Simulation summary

- Ca2N2Br (space group C2/c, #15): DFT-r2SCAN mean distance from the Br site to its 6 nearest neighbours 3.125 Å